DFT results

## hafnium zirconium oxide HfZrO4 (Pc), substitutional nitrogen on the oxygen site paired with substitutional gallium on the hafnium site, polar ortho. phase, Hf and Zr (001) planes stacked alternately, O site of coordination number 3, net charge +1, C1 defect symmetry
DFT (r2SCAN) results
nitrogen–oxygen bond distance in the defect center: 1.390 Å
net spin magnetic moment: 1 μB

## monoclinic ZrO2 (P21/c), Ca on Zr's site next to N on O's site, charge +1, at a 3-fold site of O, C1 symmetry
HSE06 at r2SCAN's lattice results
nitrogen–oxygen bond distance in the defect center: 1.239 Å